| Compound | Case | Functional | Remark | Result |
|---|---|---|---|---|
| SiI₂N(C(CH₃)(NCH₃))(CH₃) adsorbed on Si-terminated NiSi₂(111) | - | rev-vdW-DF2 | - | shortest N–Si bond length between adsorbate and surface 1.87 Å; shortest Si–Ni bond length between adsorbate and surface 2.28 Å; shortest bond between an Si atom of the adsorbate and an Si atom of the surface 2.46 Å; r_max(C–N), adsorbate-internal bonds 1.47 Å; d_C–C of the adsorbed species 1.50 Å; N–Si bond length in the adsorbate 1.84 Å |
| CH₃C(CH₂)NCCH₃* on Si-terminated CoSi₂(111) | - | rev-vdW-DF2 | - | shortest N–Si bond length between adsorbate and surface 1.83 Å; shortest C–Co bond length between adsorbate and surface 1.93 Å; longest intra-adsorbate C-C bond length 1.50 Å; r_max(C–N), adsorbate-internal bonds 1.44 Å |
| Si-terminated hexagonal MoSi₂(101̄1) with adsorbed CH₃C(CH₃)N | - | rev-vdW-DF2 | - | shortest N–Si bond length between adsorbate and surface 1.82 Å; shortest N–Mo bond length between adsorbate and surface 2.23 Å; d_C–C of the adsorbed species 1.50 Å; C–N bond length in the adsorbate 1.30 Å |
| NH₂ adsorbed on amorphous SiO₂ with 4.1 F per nm² | molecular adsorption, coverage 0.69 nm⁻² | r²SCAN+rVV10 | one small patch, and a learned potential made the glass; the surface is metastable, as it has a lower form | shortest bond from adsorbate N to surface Si 1.97 Å; shortest hydrogen bond donated by the adsorbate's N-H group, H···F distance 2.04 Å; maximum change in N–H bond length upon adsorption -0.009 Å |
| SiFN(CH₃)₂ on CsCl-structured RuSi(110), mixed Ru/Si termination | - | rev-vdW-DF2 | - | shortest N–Si bond length between adsorbate and surface 2.04 Å; shortest Si–Ru bond length between adsorbate and surface 2.37 Å; shortest bond between an Si atom of the adsorbate and an Si atom of the surface 2.58 Å; C–N bond length in the adsorbate 1.48 Å; N–Si bond length in the adsorbate 1.86 Å; Si–F bond length in the adsorbate 1.62 Å |
| SiH₂N(CH₃)₂ on the Si-terminated (111) surface of C54-phase TiSi₂ | - | rev-vdW-DF2 | - | shortest N–Si bond length between adsorbate and surface 1.96 Å; shortest Si–Ti bond length between adsorbate and surface 2.60 Å; shortest bond between an Si atom of the adsorbate and an Si atom of the surface 2.79 Å; C–N bond length in the adsorbate 1.48 Å; N–Si bond length in the adsorbate 1.92 Å; Si–H bond length in the adsorbate 1.51 Å |
| EtNH2 adsorbed on bare NiSi(010), in the setting Pnma, whose b is the shortest axis | molecular adsorption, coverage 0.89 nm⁻² | r²SCAN+rVV10 | the thin slab distorts; the surface is metastable, as it has a lower form | shortest bond from adsorbate N to surface Si 1.93 Å; maximum change in C–N bond length upon adsorption 0.031 Å; maximum change in N–H bond length upon adsorption 0.013 Å |
| SiH3N(C(CH3)(NCH3))(CH3) adsorbed on Si-terminated IrSi(011) (axes b < a < c) | - | rev-vdW-DF2 | some starts fell apart, so it may be short-lived | shortest N–Si bond length between adsorbate and surface 1.89 Å; r_max(C–N), adsorbate-internal bonds 1.47 Å; d_C–C of the adsorbed species 1.49 Å; N–Si bond length in the adsorbate 1.80 Å; r_max(Si–H), adsorbate-internal bonds 1.50 Å |
| SiN adsorbed on the Co/Si-terminated CoSi(100) surface | - | rev-vdW-DF2 | - | shortest N–Si bond length between adsorbate and surface 1.79 Å; shortest N–Co bond length between adsorbate and surface 1.84 Å; shortest Si–Co bond length between adsorbate and surface 2.39 Å; shortest bond between an Si atom of the adsorbate and an Si atom of the surface 2.64 Å; N–Si bond length in the adsorbate 1.80 Å |
| aniline adsorbed on bare Si0.5Ge0.5(100), with buckled dimers (p(2×2)) | molecular adsorption, coverage 0.82 nm⁻² | r²SCAN+rVV10 | one random arrangement of the alloy | shortest bond from adsorbate N to surface Si 1.98 Å; maximum change in C–N bond length upon adsorption 0.065 Å; maximum change in N–H bond length upon adsorption 0.017 Å; largest change in C-C bond length on adsorption -0.013 Å |
| CH₃NH/HfSi(210) (Si termination, lattice parameters b < c < a) | - | rev-vdW-DF2 | - | shortest N–Si bond length between adsorbate and surface 1.90 Å; shortest N–Hf bond length between adsorbate and surface 2.28 Å; C–H bond length in the adsorbate 1.10 Å; C–N bond length in the adsorbate 1.48 Å; N–H bond length in the adsorbate 1.03 Å |
| SiH3(NMe2) adsorbed on bare β-Si3N4(0001) | molecular adsorption, coverage 0.67 nm⁻² | r²SCAN+rVV10 | the surface is metastable, as it has a lower form; at best metastable, as a reacted form is lower in r2SCAN+rVV10 | shortest bond from adsorbate N to surface Si 1.91 Å; maximum change in Si–N bond length upon adsorption 0.124 Å; maximum change in C–N bond length upon adsorption 0.061 Å; maximum change in Si–H bond length upon adsorption -0.015 Å |